[HSE06-D3//r2SCAN+rVV10] hexafluorobutadiene adsorbed on Si(110), with one H on each top Si atom, molecular adsorption, coverage 0.80 nm⁻² (remark: not checked against measurements): adsorption energy (negative if bound) = -0.30 eV
[vdW-DF2] HF adsorbed on Ru(0001), with a full layer of H in fcc hollows, coverage 0.99 per nm², intact (remark: not checked against measurements): adsorption energy (negative if bound) = -0.13 eV